Computed values

Within hybrid DFT (HSE06), ZrO2 [Pnma] is found to have a high-frequency dielectric constant of 4.45, a refraction index of 2.11, a n_max − n_min of 0.102, a sub-gap reflectivity R of 0.127 and an electronic polarizability of 4.53 Å³ per formula unit. When ZrO2 (baddeleyite, P21/c) is measured, the size of the birefringence is 0.07 (single crystal, at 589 nm). When ZrO2 (phase not stated) is measured, the electronic permittivity is 4.8 (from refractive index squared) and the refractive index is 2.1 (at 633 nm). monoclinic CdP₄ (cadmium phosphide) [P2₁/c] was studied in hybrid DFT (HSE06), where its high-frequency dielectric constant equals 10.2, its refraction index equals 3.20, its n_max − n_min equals 0.250, its sub-gap reflectivity R equals 0.274 and its electronic polarizability equals 18.6 Å³ per formula unit. hexagonal CaP (calcium phosphide) [P-62m] was studied in DFT (r2SCAN), where its high-frequency dielectric constant equals 7.27, its ionic dielectric constant ε_ion equals 4.52, its refraction index equals 2.70, its n_max − n_min equals 0.638, its sub-gap reflectivity R equals 0.211 and its electronic polarizability equals 7.78 Å³ per formula unit. Within hybrid DFT (HSE06), cubic AgAlCr₄S₈ (silver aluminum chromium sulfide) [F-43m] is found to have a high-frequency dielectric constant of 7.55, a refraction index of 2.75, a n_max − n_min of 0.000, a sub-gap reflectivity R of 0.217 and an electronic polarizability of 42.0 Å³ per formula unit. orthorhombic BaYCuTe₃ (barium yttrium copper telluride) [Cmcm] was studied in hybrid DFT (HSE06), where its high-frequency dielectric constant equals 7.60, its refraction index equals 2.76, its n_max − n_min equals 0.158, its sub-gap reflectivity R equals 0.219 and its electronic polarizability equals 30.4 Å³ per formula unit. α-Gd₂NCl₃ was studied in r²SCAN and HSE06, where its high-frequency dielectric constant equals 3.95, its ionic dielectric constant ε_ion equals 7.62, its refraction index equals 1.99, its n_max − n_min equals 0.087, its sub-gap reflectivity R equals 0.109 and its electronic polarizability equals 16.0 Å³ per formula unit. InGeSbO6 [P42nm] was studied in DFT (r2SCAN), where its high-frequency dielectric constant equals 4.19, its ionic dielectric constant ε_ion equals 8.38, its refraction index equals 2.05, its n_max − n_min equals 0.078, its sub-gap reflectivity R equals 0.118 and its electronic polarizability equals 12.4 Å³ per formula unit. Within hybrid DFT (HSE06), rhombohedral Ba₄ZrSe₆ (barium zirconium selenide) [R-3c] is found to have a high-frequency dielectric constant of 5.96, a refraction index of 2.44, a n_max − n_min of 0.006, a sub-gap reflectivity R of 0.175 and an electronic polarizability of 51.7 Å³ per formula unit. tetragonal Cs₂HgPdCl₆ (cesium mercury palladium chloride) [I4/mmm] was studied in hybrid DFT (HSE06), where its high-frequency dielectric constant equals 3.86, its refraction index equals 1.96, its n_max − n_min equals 0.052, its sub-gap reflectivity R equals 0.106 and its electronic polarizability equals 33.7 Å³ per formula unit. Within r²SCAN+U and HSE06, orthorhombic La₃MnO₆ (lanthanum manganese oxide) [Cmc2₁] is found to have a high-frequency dielectric constant of 4.14, an ionic dielectric constant ε_ion of 19.0, a refraction index of 2.03, a n_max − n_min of 0.051, a sub-gap reflectivity R of 0.116 and an electronic polarizability of 19.5 Å³ per formula unit. Within DFT (r2SCAN), monoclinic MgV₂O₆ (magnesium vanadium oxide) [C2/c] is found to have a high-frequency dielectric constant of 3.67, an ionic dielectric constant ε_ion of 4.62, a refraction index of 1.91, a n_max − n_min of 0.265, a sub-gap reflectivity R of 0.099 and an electronic polarizability of 13.6 Å³ per formula unit. AgAuAl2O4 [P-6m2] was studied in hybrid DFT (HSE06), where its high-frequency dielectric constant equals 5.91, its refraction index equals 2.43, its n_max − n_min equals 0.346, its sub-gap reflectivity R equals 0.174 and its electronic polarizability equals 13.1 Å³ per formula unit.